{"formula": "Na2Li2TeO5", "sg": "C2/m", "xc": "r2SCAN+rVV10", "volume per atom [Å³/atom]": 11.1}